First-principles data

BaCu<sub>2</sub>HfSe<sub>4</sub> (I222, #23)
functional: HSE06
volume: 28 Å^3/atom

K<sub>4</sub>InBr<sub>5</sub> (I4/m, #87)
functional: HISS
theoretical minimum direct energy gap: 3.971 eV
hole effective mass (harmonic mean over directions): 0.752 m₀

LiLa<sub>2</sub>FeO<sub>6</sub> (R-3, #148), Fe-site Au, substitution level 1/4
functional: r2SCAN
remark: not the ground state
M<sub>tot</sub> per cell: 9 μ_B
highest spin moment of any atom: 2.467 μ_B

D019 Fe<sub>3</sub>Ga (P6<sub>3</sub>/mmc, #194), Ga-site As, substitution level 1/6
functional: HSE06
density of states within about 0.4 eV of the Fermi energy: 0.356 states/eV per atom
spin polarization near E<sub>F</sub>: -37.39 %
M<sub>tot</sub> per cell: 52.91 μ_B
highest spin moment of any atom: 3.109 μ_B

MgZrRhAl (F-43m, #216), neutral antisite Rh on the Mg sublattice, 32-atom simulation cell
functional: PBEsol+SOC
remark: doubtful
M<sub>tot</sub> per cell: 0.326 μ_B
highest spin moment of any atom: 0.114 μ_B
magnitude of the largest atomic orbital magnetic moment: 0.011 μ_B

LaCo3CuC (P6/mmm), N substituting for C, 1 in 6
functional: PET-MAD-S 1.6 (machine-learned potential)
substitution energy E<sub>sub</sub>: -0.2 eV

Ta<sub>4</sub>NiP(101) slab (P4/mcc, #124), 3.8 Å thick film
functional: r2SCAN
surface energy σ: 2.5 J m-2

Cs3RbCu2P2 (Pm), As substituting for P (10-fold site), 1 in 8
functional: LDA
remark: doubtful: it includes the strain energy of another functional's geometry
substitution energy E<sub>sub</sub>: 0.0 eV